ordered Ge0.75Si0.25O2 (Cmmm) / PBE0@PBE / theoretical Eg 4.5 eV